wurtzite AlN with Ca on 16.7% of the cation sites and Sn on 16.7% of the cation sites (stress-free, one quasi-random Al32Ca8Sn8N48 cell, uniform polarization reversal through the layered hexagonal structure) was studied in LDA (remark: the same calculation in r2SCAN+rVV10 missed its lab check; real films switch at far lower fields), where its intrinsic coercive field from the maximum slope of the switching path, forward equals 25.9 MV/cm and its intrinsic coercive field from max. dE/dP along the path, backward switching equals 23.7 MV/cm.
polar orthorhombic (Pca21) ZrO2 with Al on 3.12% of the cation sites and Cl on 1.56% of the anion sites (stress-free, one Zr31AlO63Cl SQS, homogeneous ferroelectric reversal, oxygen shifting across the cation planes via the Pbcm phase) was studied in r²SCAN (remark: the same calculation in r2SCAN+rVV10 missed its lab check; real films switch at far lower fields), where its intrinsic coercive field from the maximum slope of the switching path, forward equals 14.5 MV/cm and its intrinsic coercive field from max. dE/dP along the path, backward switching equals 14.4 MV/cm.